{"compound": "BaSr3Mn4O12", "space_group": "P-6m2", "method": "HSE06, on the structure from r2SCAN+U", "ion-clamped dielectric constant": 5.35}
{"compound": "YGa₂", "space_group": "P6/mmm, #191", "method": "r2SCAN meta-GGA", "theoretical density [g/cm3]": 6.07, "formation energy ΔE_cp relative to the most competing phases [meV atom⁻¹]": -63, "cohesive energy per atom [eV/atom]": 4.04, "Fermi-level density of states [per eV per atom]": 0.36}